Computed values

GGA-PBEsol predicts that ordered Mg0.5Zn0.5O (space group #166) (uniaxial strain ε = +3% along [11-20]) has a strain energy Es of 5.950 meV per atom and a longitudinal stress in uniaxial tension (+) or compression (−) of 6.687 GPa. GGA-PBEsol predicts that CdSnSb2 (space group I-42d) (+0.75% biaxial strain in the (001) plane) has a strain energy Es of 0.485 meV per atom and a mean in-plane stress (negative in compression) of 0.408 GPa. r²SCAN gives a sheet of HfSeTe (+1% biaxial strain in its plane) a strain energy Es of 1.558 meV per atom and an average in-plane stress (tensile positive) of 0.765 N/m. GGA-PBE predicts that Ba2YNbO6 (space group #225) ((001) biaxial strain, ε = +1.5%) has a strain energy Es of 5.886 meV per atom and a mean in-plane stress (negative in compression) of 4.125 GPa. PET-OMAD-S (machine-learned potential) gives NiAs-type MoN (space group #194) ((0001) biaxial strain, ε = -1%) a strain energy Es of 3.636 meV per atom and a mean in-plane stress (negative in compression) of -6.072 GPa. PET-OMAD-S (machine-learned potential) gives Al3P2As (space group P3m1) (-2.4% biaxial strain in the (0001) plane) a strain energy Es of 13.27 meV per atom and a mean in-plane stress (negative in compression) of -4.277 GPa. GGA-PBE gives WMoN2 (space group P3m1) (-0.75% biaxial strain in the (0001) plane) (remark: doubtful) a strain energy Es of 2.299 meV per atom. Tersoff (force field) gives GeSi5 (space group #12) (uniaxial strain ε = -1% along [001]) a strain energy Es of 1.066 meV per atom and a longitudinal stress in uniaxial tension (+) or compression (−) of -1.672 GPa. GGA-PBE gives Ba2NbSnO6 (space group #123) ((110) biaxial strain, ε = +1.6%) a strain energy Es of 4.421 meV per atom and a mean in-plane stress (negative in compression) of 3.236 GPa. PET-MAD-S 1.6 (machine-learned potential) gives Rh2O3(III)-type In2O3 ((001) biaxial strain, ε = +3%) a strain energy Es of 17.21 meV per atom and a mean in-plane stress (negative in compression) of 7.082 GPa. PET-MAD-S 1.6 (machine-learned potential) predicts that CsKY2Cd2N4 (space group #121) ((001) biaxial strain, ε = -1.6%) has a strain energy Es of 5.823 meV per atom and a mean in-plane stress (negative in compression) of -2.491 GPa. PET-MAD-S 1.6 (machine-learned potential) predicts that ordered AlP0.8As0.2 (space group #44) (uniaxial strain ε = -3% along [100]) has a strain energy Es of 7.571 meV per atom and a longitudinal stress in uniaxial tension (+) or compression (−) of -3.920 GPa. MACE-MPA-0 (machine-learned potential) predicts that MnO2 (space group #58) (uniaxial strain ε = +2% along [001]) (remark: doubtful) has a strain energy Es of 3.292 meV per atom and a longitudinal stress in uniaxial tension (+) or compression (−) of 5.408 GPa. PET-OMat-S (machine-learned potential) predicts that WAs2 (space group #12) ((010) biaxial strain, ε = -2.4%) has a strain energy Es of 17.67 meV per atom and a mean in-plane stress (negative in compression) of -6.861 GPa. LDA predicts that a 2D sheet of C (+2% equibiaxial in-plane strain) has a strain energy Es of 26.66 meV per atom and an average in-plane stress (tensile positive) of 7.866 N/m. MACE-MPA-0 (machine-learned potential) predicts that a 2D sheet of WSSe (-0.75% equibiaxial in-plane strain) has a strain energy Es of 1.529 meV per atom and an average in-plane stress (tensile positive) of -1.087 N/m. GGA-PBE predicts that orthorhombic Ba2LaCu3O7 (-3% [001] uniaxial strain, lateral dimensions fixed) has a strain energy Es of 6.871 meV per atom and a longitudinal stress in uniaxial tension (+) or compression (−) of -5.127 GPa. GFN1-xTB (tight binding) predicts that zincblende AlAs (space group #216) ((111) plane strained biaxially by +2%, remaining dimensions unchanged) has a strain energy Es of 8.108 meV per atom and a mean in-plane stress (negative in compression) of 2.836 GPa. GGA-PBE predicts that B1 ScN ((001) biaxial strain, ε = -3%) has a strain energy Es of 31.59 meV per atom and a mean in-plane stress (negative in compression) of -15.77 GPa. PET-OMat-S (machine-learned potential) predicts that ordered Al0.5In0.5N (space group #166) (uniaxial strain ε = +1.5% along [0001]) has a strain energy Es of 3.041 meV per atom and a longitudinal stress in uniaxial tension (+) or compression (−) of 6.179 GPa. GGA-PBEsol gives a 2D sheet of PbTl2GeTe2 (uniaxial ε = +2.4% along the shortest lattice translation) a strain energy Es of 2.472 meV per atom and a uniaxial stress (tension positive) of 1.248 N/m. WC predicts that zincblende ZnS (space group #216) (uniaxial strain ε = -1% along [111]) has a strain energy Es of 0.717 meV per atom and a longitudinal stress in uniaxial tension (+) or compression (−) of -1.190 GPa. LDA gives ordered Ta0.5Nb0.5Ru3 (space group #123) ((001) plane strained biaxially by +1.6%, remaining dimensions unchanged) (remark: doubtful) a strain energy Es of 13.32 meV per atom. rev-vdW-DF2 gives 1T-HfSe2 (space group P-3m1) (-1.5% uniaxial strain along [11-20]) a strain energy Es of 2.146 meV per atom and a longitudinal stress in uniaxial tension (+) or compression (−) of -1.864 GPa.